At the r2SCAN meta-GGA level, Sr2NiTaO6 (I4/m) shows a shear modulus G of 69 GPa and a modulus of elasticity of 182 GPa.

At the r2SCAN meta-GGA level, HgAg2GeSe2S2 (Pc, #7) shows a shear modulus G of 14 GPa and a modulus of elasticity of 38 GPa.

At the r2SCAN meta-GGA level, Ba2ZnP2O8 (P2_1/c, #14) shows a shear modulus G of 22 GPa and a modulus of elasticity of 59 GPa.

According to r2SCAN+U, MnBF5 (Pnma, #62) has a shear modulus G of 12 GPa and a modulus of elasticity of 31 GPa.

According to r2SCAN meta-GGA, Hf4NbC5 (I4/mmm) has a shear modulus G of 205 GPa and a modulus of elasticity of 487 GPa.

At the r2SCAN meta-GGA level, RuCa2Ge2 (C2/m, #12) shows a shear modulus G of 41 GPa and a modulus of elasticity of 101 GPa.

According to GGA-PBEsol, Mn3InN (Pm-3m) has a shear modulus G of 122 GPa and a modulus of elasticity of 302 GPa.

At the r2SCAN+rVV10 level, Bi6AuPd3Sb2 (R-3, #148) shows a shear modulus G of 23 GPa and a modulus of elasticity of 63 GPa.